DFT results

We ran r2SCAN on HSE06 geometries on the hafnium–zirconium complex (Hf_{Al}–Zr_{Al}) in α-Al2O3 (R-3c, rhombohedral) (charge -1, spin 1/2, about C1 symmetry, nucleus: Al with 6 O at 1.82 to 1.99 Å, 3.5 Å from the atom with the most spin) and found that its quadrupole coupling eQVzz/h of ²⁷Al is -3.92 MHz and its net spin on the atom (in its Voronoi cell) is 0.005 electrons.
When an yttrium-for-aluminum substitution in wurtzite AlN (charge +1, spin 1/2, about Cs symmetry, nucleus: Al with 4 N at 1.85 to 1.91 Å, 1.91 Å from the atom with the most spin, mean of 2 alike) is calculated with DD-PBE0 on HSE06 geometries, the quadrupole coupling eQVzz/h of ²⁷Al is 7.84 MHz and the net spin on the atom (in its Voronoi cell) is -0.006 electrons.